an O vacancy holding two H in amorphous Ga-Zn oxide (Ga:Zn = 1:1), mean over sites, Fermi level at the conduction band minimum, against ½O2 and ½H2; DFT-HSE06 (remark: a learned potential made the glass; not checked against measurements); E_f (q = +2) 4.08 eV; E_f (q = 0) 4.02 eV
a-In-Ga-Zn-O (In:Ga:Zn = 4:2:3) containing an O_i defect, at a site where it rests at charge 0 as a peroxide ion, with O bonded to In at 2.12 Å, In at 2.20 Å, In at 2.55 Å, and O bonded to Zn at 1.94 Å, In at 2.18 Å, Ga at 2.23 Å, Fermi level at the conduction band minimum, against ½O2; DFT-r2SCAN (remark: a learned potential made the glass; not checked against measurements, and a related check on crystals missed; one site in one model; includes a lasting rearrangement of the glass); E_f (q = -2) -0.58 eV
cyclo[C(CHCH)CCCHCH] adsorbed on Ru(10-15); RPBE//rev-vdW-DF2 (remark: the same calculation in rev-vdW-DF2 missed its lab check); formation energy relative to CH4(g) and H2(g) 9.00 eV
Al(N(CH3)2)Cl adspecies on (100)-oriented, aluminum-terminated RuAl; rev-vdW-DF2 (remark: this method missed its lab check); formation energy (reference states: Al(s), CH4(g), NH3(g), HCl(g), H2(g)) -0.95 eV
Cu(CH3)/Cu(111) adsorption system; optB88-vdW//rev-vdW-DF2 (remark: the same calculation in rev-vdW-DF2 missed its lab check); formation energy w.r.t. Cu(s) + CH4(g) + H2(g) 1.40 eV
SiF2N(CH3)2 adsorbed on Si-terminated PtSi(011) (axes b < a < c); optB88-vdW//rev-vdW-DF2 (remark: the same calculation in rev-vdW-DF2 missed its lab check); formation energy relative to CH4(g), NH3(g), SiH4(g), HF(g) and H2(g) -2.91 eV
CCHCHCHCC on O-precovered Ir(111) (5.8 O/nm²), A = 1.03 nm²; r2SCAN+rVV10//rev-vdW-DF2 (remark: the same calculation in rev-vdW-DF2 missed its lab check on clean surfaces); formation energy relative to CH4(g) and H2(g) 8.01 eV; E_ads − E_ads(clean surface), positive if weaker 1.08 eV
CF3CO adsorbed on Rh(111) already carrying 4.0 CO adsorbates per square nanometre, A = 1.01 nm²; RPBE//rev-vdW-DF2 (remark: the same calculation in rev-vdW-DF2 missed its lab check on clean surfaces); reaction energy of formation from gaseous H2O, CH4, HF and H2 5.32 eV; E_ads − E_ads(clean surface), positive if weaker 0.22 eV
F_O in low-density a-InGaZnO4 (4.75 g/cm³), O site, bond lengths before defect formation: 1.83 Å to Ga, 2.00 Å to Zn, 2.06 Å to In, εF at CBM, vs. ½F2 and ½O2; DD-PBE0 (remark: a learned potential made the glass; not checked against measurements; one site in one model; includes a lasting rearrangement of the glass); E_f (q = -1) -0.61 eV
nitrogen incorporated in place of oxygen in an amorphous In-Zn-O network (In-to-Zn ratio of 1 to 2), O site originally coordinated by two Zn (1.96, 2.03 Å) and two In (2.06, 2.46 Å), Fermi level at the CBM, relative to ½N2 and ½O2; DD-PBE0 (remark: a learned potential made the glass; not checked against measurements, and a related check on crystals missed; one site in one model); E_f (q = +1) 5.32 eV; E_f (q = -1) 3.61 eV
iPr-amd adsorbed on Co/Si-terminated CoSi2(110), iPr-amd: N,N'-diisopropylacetamidinate; RPBE//rev-vdW-DF2 (remark: the same calculation in rev-vdW-DF2 missed its lab check); E_form (ref. CH4(g), NH3(g), H2(g)) 8.41 eV
interstitial H near the interface of Si4O5N2 on Si(001), 5.5 Å into the Si from interface 1, bonded to 2 Si at charge +1, bonded to 1 Si at charge -1, Fermi level at the VBM of Si, against H2 molecules; DFT-r2SCAN (remark: one site in one model; its depth differs with its charge; not checked against measurements); E_f (q = -1) 2.12 eV
CH3CH2CH2 adsorbed on the Si/Ti-terminated Ti5Si3(0001) surface; optB88-vdW//rev-vdW-DF2 (remark: the same calculation in rev-vdW-DF2 missed its lab check; the program warned about an electronic state); formation energy relative to CH4(g) and H2(g) 0.35 eV
CH3N/Mo(111) adsorption system; r2SCAN+rVV10//rev-vdW-DF2 (remark: the same calculation in rev-vdW-DF2 missed its lab check); E_form (ref. CH4(g), NH3(g), H2(g)) 0.00 eV
nitrogen incorporated in place of oxygen in an amorphous In-Zn-O network (In-to-Zn ratio of 2 to 1), avg. of 6 sites, 3 In + 1 Zn around the defect anion, EF = E_CBM, vs. ½N2 and ½O2; DFT-HSE06 (remark: a learned potential made the glass; not checked against measurements, and a related check on crystals missed); E_f (q = -1) 4.28 eV
interstitial H near SiO2 on Si-strained Si0.75Ge0.25(001), 1.9 Å into the amorphous SiO2 from interface 2, bonded to 1 O at charge +1, bonded to 1 Si at charge -1, Fermi level at the VBM of Si0.75Ge0.25, against H2 molecules; DFT-r2SCAN (remark: one site in one model; a lower state of another sort isn't counted; the H stays a proton, with its electrons on the stack's own atoms; not checked against measurements); E_f (q = 0) 1.51 eV